First-principles data

According to PET-OMat-S (machine-learned potential), the W-Mo compound W6Mo (C2/m) has a frequency of the lowest Γ-point optical mode (negative values denote imaginary frequencies) of 97.78 1/cm.